{"formula": "gas-phase reaction TaCl(NMe2)4 → Ta(NMe2)4 + Cl", "xc": "a collision-limit estimate on ωB97M(2)//PBE0-D3(BJ)", "remark": "not checked against measurements", "log10 of the upper limit to the high-pressure-limit rate constant (s⁻¹) at 200 °C": -30.1, "log10 of the upper limit to the high-pressure-limit rate constant (s⁻¹) at 300 °C": -21.9, "log10 of the upper limit to the high-pressure-limit rate constant (s⁻¹) at 400 °C": -16.2}
{"formula": "bixbyite In2O3", "sg": "Ia-3", "case": "Mg on In's site next to a vacancy of O, charge +2, spin 1/2, on the In site with 6 O at a mean 2.19 Å, about C1 symmetry, nucleus: In with 6 O at 2.15 to 2.26 Å, 2.26 Å from the atom with the most spin", "xc": "PBEsol on HSE06 geometries", "indium-115 quadrupole coupling constant eQV_zz/h [MHz]": 135, "Voronoi spin population of the atom [electrons]": -0.003}
{"formula": "Co(EtCp) adsorbed on Al/Co-terminated CoAl(110)", "xc": "RPBE//rev-vdW-DF2", "remark": "the same calculation in rev-vdW-DF2 missed its lab check", "formation energy relative to Co(s), CH4(g) and H2(g) [eV]": 7.56}
{"formula": "S at the Σ11 (113)[1-10] symmetric tilt grain boundary in fcc Ir", "case": "substituting for Ir, 8.16 solute atoms per nm²", "xc": "r2SCAN", "nearest-neighbor S-Ir distance (shortest) [Å]": 2.28, "nearest-neighbour S–S spacing (minimum) [Å]": 2.72, "net Bader charge of the S solute atom [e]": -0.23, "grain boundary expansion relative to the clean boundary, measured along the boundary normal [Å]": 0.11}
{"formula": "aqueous conversion of [CeCl(H2O)7]²⁺ (dodecahedral, doublet) to [CeCl(H2O)8]²⁺ (capped square antiprismatic, doublet)", "case": "H₂O(l) used to balance the equation", "xc": "PBE0-D3(BJ)/SMD//B3LYP-D4 with no outer waters", "remark": "not checked against measurements", "ΔG°(25 °C) [kJ/mol]": 0.0}
{"formula": "clean Ru(0001)", "case": "inhibitor layer of diethyl disulfide (bound by Et2S2 → 2 C2H5S*), 1.57 nm² periodic slab model", "xc": "optB88-vdW//r2SCAN+rVV10", "remark": "r2SCAN+rVV10 missed its lab check on layers' densities and losses", "differential adsorption reaction energy per molecule, 0 → 0.6 molecules/nm² (negative = exothermic) [eV]": -4.76, "differential adsorption reaction energy per molecule, 0.6 → 1.3 molecules/nm² (negative = exothermic) [eV]": -4.50, "differential adsorption reaction energy per molecule, 1.3 → 1.9 molecules/nm² (negative = exothermic) [eV]": -4.41, "differential adsorption reaction energy per molecule, 1.9 → 2.5 molecules/nm² (negative = exothermic) [eV]": -3.74, "differential adsorption reaction energy per molecule, 2.5 → 3.2 molecules/nm² (negative = exothermic) [eV]": -2.03}
{"formula": "amorphous SiO2 with 4.1 F per nm²", "case": "reaction RuO4 → RuO4 (which only trades O with the surface, and is left with no bond to it), 1.45 nm² cell", "xc": "HSE06-D3(BJ)//r2SCAN+rVV10", "remark": "r2SCAN+rVV10 missed its lab check on barriers; one patch of a glass that a learned potential made; the slab has a lower form", "activation barrier relative to the adsorbed state [eV]": 2.67, "transition-state energy referenced to the reactants at infinite separation [eV]": 2.06}
{"formula": "the intermediate in the aqueous oxidation of the Si-H bond of Si(SiH3)(NH2)(OH)-H (a cluster model of silicon with nitrogen) by peracetic acid", "case": "3 further explicit waters, etchant at 1 mol/L, multistep oxidation; at this point: adduct", "xc": "B3LYP-D4/C-PCM", "Si–H distance to the leaving group [Å]": 1.485}
{"formula": "LuSi", "sg": "Cmcm", "case": "point defect Vac(Lu)", "xc": "r2SCAN", "remark": "this method missed its lab check on diffusion in compounds", "defect formation energy (effective), E_f^eff, for the on-stoichiometry crystal at 300 °C [eV]": 2.11}
{"formula": "amorphous HfO2 with 6.7 OH per nm²", "case": "reaction [C6H13S]* + Hf(NMe2)4 → NMe2* + [C6H13S]Hf(NMe2)3 (Hf(NMe2)4 = tetrakis(dimethylamido)hafnium) at a full inhibitor layer of hexanethiol (bound by HexSH + OH* → C6H13S* + H2O; 4.2 per nm²), less one molecule per cell,, 1.19 nm² cell, gas at 10 Pa", "xc": "transition-state theory on rev-vdW-DF2//r2SCAN+rVV10", "remark": "not checked against measurements; from a constrained structure, not a true saddle; in the adsorbed product the ligand only bridges to the surface; one patch of a glass that a learned potential made; the constraint may raise the top; the separated products may be too high; with estimated vibrations", "log10 of the net turnover frequency in s⁻¹ at 150 °C, neglecting competing reactions": -15.7, "log10 of the net turnover frequency in s⁻¹ at 250 °C, neglecting competing reactions": -13.8, "log10 of the net turnover frequency in s⁻¹ at 350 °C, neglecting competing reactions": -12.5}
{"formula": "amorphous InGaZnO4 with a low mass density of 4.75 g cm⁻³", "case": "Ga atom (bonded to 4 O; 3.87 Å from the defect) at interstitial H (charge -1; as a hydroxyl; nearest metals Zn at 2.3 Å, Ga at 2.3 Å, In at 2.6 Å, In at 2.8 Å and In at 2.8 Å)", "xc": "HSE06 on r2SCAN geometries", "remark": "such values missed their lab check; a learned potential made the glass; it may ionize in a larger cell; metals trap two of the electrons, and in HSE06 such forms are almost never as stable as charge +1; includes a lasting rearrangement of the glass", "C_Q(⁷¹Ga) [MHz]": 23.1}
{"formula": "(0001) face of beta-Si3N4 carrying 6.0 NH2 sites and 6.0 NH sites per nm²", "case": "band of the antisymmetric Mo-C stretch of C bonded to Mo and O (mixed with the skeletal bend at C bonded to Mo and O; 2 modes per cell) at the reacting site after the step Mo(CO)6 → Mo(CO)5* + CO, slab model with a cell area of 1.5 nm²", "xc": "r2SCAN+rVV10", "remark": "the product may have lower forms", "⟨d⟩ of the stretching bonds [Å]": 2.037, "longitudinal interatomic force constant (Cartesian IFC) of the bond [eV/Å²]": 4.7, "proportion of the band due to the named motion [%]": 64}
{"formula": "the reaction CH2CHCH2* → CH2CCH2* + H* on Si-terminated IrSi(011) (axes b < a < c)", "xc": "optB88-vdW//rev-vdW-DF2", "remark": "not checked against measurements", "energy change of the surface reaction, each species adsorbed on its own [eV]": 0.73}
{"formula": "clean W(110)", "case": "butylphosphonic acid adsorbed, 1.13 nm² periodic slab model", "xc": "r2SCAN+rVV10", "difference in cell dipole moment, after minus before adsorption (positive if its positive end points outward) [e Å]": 0.64, "ΔΦ_ads [eV]": -1.03, "zero-point vibrational energy correction to E_ads [eV]": -0.01, "harmonic adsorption entropy at 250 °C and 1 bar [J/(mol K)]": -218}
{"formula": "a-In–Ga–Zn–O with cation ratio In:Ga:Zn = 3:2:1", "case": "Ga atom (bonded to 4 O; 3.58 Å from the defect) at an O vacancy holding one H (charge -1; as H on metal; the missing O was bonded to 2 In and 2 Ga; nearest metals In at 2.0 Å, In at 2.3 Å, Ga at 2.3 Å, Ga at 2.3 Å and In at 2.9 Å)", "xc": "HSE06 on r2SCAN geometries", "remark": "such values missed their lab check; a learned potential made the glass; it may ionize in a larger cell; metals trap two of the electrons, and in HSE06 such forms are almost never as stable as charge +1", "C_Q(⁷¹Ga) [MHz]": 25.7}
{"formula": "gas-phase EI fragmentation ZrCl3(OCH2CF3) + e⁻ → [OCH2CF3]⁺ (rearrangement ion) + ZrCl3 + 2e⁻", "xc": "ωB97M-V//ωB97X-D3(BJ)", "remark": "not checked against measurements", "thermochemical threshold at 0 K [eV]": 12.74}
{"formula": "N(CH3)2 adsorbed on the Al/Sc termination of Al3Sc(111)", "xc": "rev-vdW-DF2", "minimum adsorbate–surface N–Al distance [Å]": 2.00, "minimum adsorbate–surface N–Sc distance [Å]": 2.31, "longest C–H bond in the adsorbed species [Å]": 1.11, "C–N bond length in the adsorbate [Å]": 1.48}
{"formula": "beta-Ga2O3", "sg": "C2/m", "case": "point defect Mg(Ga), Ga site surrounded by 6 O atoms averaging 2.00 Å away, m_tot(q = 0) = 1 μB, m_tot(q = -1) = 0 μB", "xc": "HSE06", "remark": "this level is far from its measurements", "mass-weighted atomic displacement between the relaxed 0 and -1 charge states [amu^½ Å]": 2.67, "largest shift in atomic position between the relaxed 0 and -1 charge states [Å]": 0.21}
{"formula": "elementary step Ti(NH2)(HF)F* → Ti(NH2)F* + HF* on TiN(100) with mixed N/Ti termination", "xc": "harmonic transition-state theory on rev-vdW-DF2", "remark": "this method missed its lab check on barriers; freeing the products takes more than this barrier; a reactant or product has no intact minimum", "log10(k_1/s⁻¹), forward step, T = 200 °C": 10.8, "log10(k_1/s⁻¹), forward step, T = 300 °C": 11.2, "log10(k_1/s⁻¹), forward step, T = 400 °C": 11.4}
{"formula": "gas-phase reaction CH3C(O)OH + Si(OH)(OSiH3)3 → H2O + Si(OSiH3)3(OC(O)(CH3))", "case": "second reactant: a molecular model of a lone silanol; surface modeled: silica", "xc": "ωB97X-D3(BJ)", "S(TS) − S(separated reactants) at 298 K and 1 bar on the singlet spin surface [J/(mol K)]": -239.0, "ΔE_ZPE (singlet TS minus separated reactants) [kJ/mol]": 6.8}
{"formula": "Chevrel phase InMo6Se8", "sg": "R-3", "case": "r2SCAN structure", "xc": "r2SCAN", "(ρ₀λ)_a, constant mean free path [×10⁻¹⁶ Ω m²]": 44.2, "c-axis ρ₀λ figure of merit in the constant-mean-free-path approximation [×10⁻¹⁶ Ω m²]": 39.3, "product of bulk resistivity and electron mean free path ρ_0λ (constant λ, conductivity averaged over directions) [×10⁻¹⁶ Ω m²]": 42.4}
{"formula": "a free-standing (011) film of 8 cation layers cut from monoclinic (P21/c) ZrO2", "case": "with 3 × (O added as a peroxide) on each face per 38 Å² cell", "xc": "r2SCAN+rVV10", "remark": "not checked against measurements", "distance between cation planes 1 and 2, counting inward from the surface (average of top and bottom faces) [Å]": 1.503, "distance between cation planes 2 and 3, counting inward from the surface (average of top and bottom faces) [Å]": 2.138, "distance between cation planes 3 and 4, counting inward from the surface (average of top and bottom faces) [Å]": 1.592, "distance between cation planes 4 and 5, counting inward from the surface (average of top and bottom faces) [Å]": 2.135}
{"formula": "amorphous In-Ga-Zn oxide (In:Ga:Zn = 1:3:6)", "case": "10 O atoms (those within 4 Å of the defect) at an O vacancy holding one H (charge -1; as H on metal; the missing O was bonded to 2 Ga and 2 Zn; nearest metals Ga at 1.8 Å, Ga at 2.2 Å, Zn at 2.4 Å, Zn at 2.6 Å and Zn at 2.9 Å)", "xc": "r2SCAN", "remark": "not checked against measurements; a learned potential made the glass; metals trap two of the electrons, and in HSE06 such forms are almost never as stable as charge +1; without the cell's charged background, about 0.2 eV higher per unit of positive charge", "mean initial-state chemical shift in O 1s binding energy with respect to the same sites in the defect-free host [eV]": -0.06}
{"formula": "gaseous P(vinyl)2", "case": "name: divinylphosphorus", "xc": "CCSD(T)//ωB97X-D3(BJ)", "remark": "not checked against measurements", "vertical IE [eV]": 7.52, "IE_ad [eV]": 7.47, "electron affinity at the fixed neutral geometry [eV]": 1.21, "AEA [eV]": 1.36, "VDE (anion) [eV]": 1.38}